Computed values

formula & space group & case & functional & remark & γ_surf [J m⁻²] \\
\hline
trigonal In₂AlNAs₂ (112̄0) & No. 156 & 3.9 Å thick & SG4 & doubtful: it includes the strain energy of another functional's geometry & 0.42 \\
K2TlCl3 & Immm & (001) surface, 20.0 Å film & HISS & doubtful: it includes the strain energy of another functional's geometry & 0.26 \\
Ti2CoGa & P4/mmm & (110) surface, 7.8 Å film & LDA & doubtful: it includes the strain energy of another functional's geometry & 2.00 \\
FrLiPo & P4/nmm & (100) surface, 10.3 Å film & r2SCAN & - & 0.24 \\